Simulation summary

Calculations on Al(CH₃)₂* + ScCl₃* → Al(CH₃)₂Cl* + ScCl₂* on Al₃Sc(111) (Al/Sc termination) with optB88-vdW//rev-vdW-DF2 (remark: this method puts whole depositions too far uphill) yield an energy of reaction with all species adsorbed separately of 0.80 eV.
With ωB97M-V//ωB97X-D3(BJ), we obtain for the gas-phase dissociation ZnMe2(py) → ZnMe(py) + CH3 (py: pyridine) (remark: not checked against measurements) a BDE at 0 K of 3.04 eV.
With LAK with a full core hole on r²SCAN geometries, we obtain for the mean spectrum of 8 random O atoms in amorphous indium gallium zinc oxide with an atomic ratio of In:Ga:Zn = 10:1:1 (pristine structure from quench run 1, 1 eV line broadening, absolute energy scale set by the measured peak of ZnO) (remark: not checked against measurements; a learned potential made the glass) a maximum cross-section σ_max of the 1st of 2 O K-edge absorption peaks of 0.94 Mb and a cross section at the 2nd of 2 maxima in the O K-edge NEXAFS of 0.71 Mb.
Calculations on Al₀.₇₅Sc₀.₂₅N in the rock-salt (B1) structure with O replacing 6.25% of the anions and 2.08% of the cation sites left vacant for charge compensation (zero stress, one Al₃₅Sc₁₂N₄₅O₃ special quasirandom structure (SQS)) with r²SCAN+rVV10 (remark: the same calculation in HSE06 missed its lab check) yield a computed band gap (counting any defect levels) of 2.27 eV.
With optB88-vdW//r²SCAN+rVV10, we obtain for the reaction [C4H10N]* + HfCl4 → Cl* + [C4H10N]HfCl3 at a full inhibitor layer of butylamine (bound by BuNH2 → C4H10N* + ½ H2; 6.1 per nm²), less one molecule per cell, on clean (111) facet of Cu (1.48 nm² supercell) (remark: not checked against measurements; the top may be a constrained point on the way into the layer) a transition-state energy relative to the separated reactants of 0.42 eV.
Calculations on the reaction Ru(EtCp)2 → C14H17Ru* + H* (by C-H scission; Ru(EtCp)2 = bis(ethylcyclopentadienyl)ruthenium) at a full inhibitor layer of chlorotrimethylsilane (bound by SiMe3Cl → SiC3H8Cl* + ½ H2; 1.9 per nm²), less one molecule per cell, on clean (0001) facet of Ru (lateral cell area 1.57 nm², under 10 Pa of gas) with transition-state theory on rev-vdW-DF2//r²SCAN+rVV10 (remark: not checked against measurements; an unconfirmed saddle; assumes that the H is carried off; the inhibitors move aside, over an unknown barrier; the reference layer relaxed to a lower form; with estimated vibrations) yield a log10(net TOF / s⁻¹) at 150 °C, without competing reactions of 4.2, a log10(net TOF / s⁻¹) at 250 °C, without competing reactions of 4.1 and a log10(net TOF / s⁻¹) at 350 °C, without competing reactions of 4.1.
With r²SCAN with spin–orbit coupling, we obtain for Pd₅SnSi [P4/mmm, tetragonal] (r2SCAN-relaxed structure) a ρλ along the a axis at constant λ of 31.5 ×10⁻¹⁶ Ω m², a product of bulk resistivity and electron mean free path for current along c, with constant mean free path of 26.2 ×10⁻¹⁶ Ω m² and a resistivity times electron mean free path (same λ for all states, from the directional mean of the conductivity) of 29.5 ×10⁻¹⁶ Ω m².
With RPBE-D3//r²SCAN+rVV10, we obtain for CF₂ on clean anatase TiO₂(101) (coverage 0.86 per nm², reacted: split into CF (on O and Ti) and F (on Ti), 1 C-F bond opened) (remark: not checked against measurements; other products may be lower) a reactive chemisorption energy, gas-phase reference (negative = exothermic) of -2.00 eV.